crystal, symmetry, system, functional, remark, result, expt.
TaHoCa2O6, P2_1/c, -, r2SCAN, -, "κL along the highest-κ direction at room temperature (r2SCAN, BTE) 3.39 W m-1 K-1", -
CaAg2C2O6, P-1, -, HSE06, -, theoretical lowest direct bandgap 3.96 eV, -
Hg7Au3, Im-3m, -, r2SCAN, -, average volume per atom 23.7 A^3/atom, -
Cu2MgSnSe4, I-4, -, Boltzmann equation in r2SCAN, -, "off-diagonal fraction κOD/κL at room temperature (BTE, r2SCAN) 2.00 %; r2SCAN anisotropy ratio (max/min) of the lattice thermal conductivity κL at room temperature 1.05; lowest directional κL at room temperature (r2SCAN) 4.47 W m-1 K-1; average frequency-normalised phonon broadening at room temperature at the r2SCAN level 2.3 %; κl,avg (300 K, phonon BTE, r2SCAN) 4.55 W m-1 K-1", -
PdTbSb2, P4/nmm, -, r2SCAN, -, bulk modulus B0 75 GPa, -
Bi3Mg3Ca, R3c, (10-11) face, r2SCAN, -, surface energy γ 0.35 J/m2, -
antifluorite magnesium stannide, -, -, r2SCAN, without spin-orbit coupling, theoretical Eg 0.18 eV, "band gap = 0.21 eV (antifluorite, 298 K)"
Ca2ScPt7As3, I-4m2, -, r2SCAN, -, modulus of rigidity 48 GPa; Young's modulus (Y) 129 GPa, -